Simulation summary

Co2CuGe2 in Pmma was studied in GGA-PBE, where its DOS near EF (about ±0.4 eV) equals 0.617 states/eV per atom, its degree of spin polarisation around EF equals -6.13 % and its largest single-site spin moment (m_max) equals 0.387 Bohr magnetons.
Sc2TaNbRu4 in P4/nmm (2 + 2 superlattice) was studied in GGA-PBEsol, where its DOS near EF (about ±0.4 eV) equals 0.256 states/eV per atom, its G_VRH equals 104.6 GPa, its E_VRH equals 270.6 GPa, its VRH Poisson's ratio equals 0.294, its polycrystalline longitudinal sound velocity equals 5.911 km/s and its transverse acoustic velocity vT in polycrystalline form equals 3.193 km/s.
PtAg in P4/mmm ((1+1) SL) was studied in MS2 (remark: doubtful), where its DOS near EF (about ±0.4 eV) equals 0.674 states/eV per atom.
Within WC, NbWAl10 in P312 (1 + 1 superlattice) (remark: doubtful) is found to have a DOS near EF (about ±0.4 eV) of 0.310 states/eV per atom.
Within SCAN, TaSiC2 in P63mc is found to have a DOS near EF (about ±0.4 eV) of 0.310 states/eV per atom.
TiWV2O8 in P2 (2 + 2 superlattice) was studied in GGA-PBEsol, where its DOS near EF (about ±0.4 eV) equals 0.488 states/eV per atom, its degree of spin polarisation around EF equals 65.31 % and its largest single-site spin moment (m_max) equals 1.716 Bohr magnetons.
Nb5TaC6 in P-62m was studied in GGA-PBE, where its DOS near EF (about ±0.4 eV) equals 0.454 states/eV per atom.
Within r²SCAN, TiZnCSe in Pmm2 is found to have a DOS near EF (about ±0.4 eV) of 0.123 states/eV per atom.